TiHfCe₂N₅ (space group Cmc2₁, No. 36) / DFT (r2SCAN) / sizes of spin moments (with spin-orbit coupling, Ce): 0.41 μB